DFT results

SnTiSe3S, isolated sheet; HSE06 hybrid DFT (remark: doubtful: this k-mesh is coarse for a metal); work function Φ 5.92 eV
orthorhombic PtTiSi in Pnma, orthorhombic, (010) slab, 9.5 Å thick; DFT (PBE); work function Φ 4.65 eV